Computed values

Task: estimate the PET-OMat-S (machine-learned potential) result for cubic Cs$_{2}$AgBiBr$_{6}$ (biaxially strained by +2.4% in the (001) plane, cell otherwise fixed).
Answer: strain energy E$_{s}$ 5.309 meV per atom and direction-averaged in-plane stress σ$_{ip}$ (positive for tension) 0.847 GPa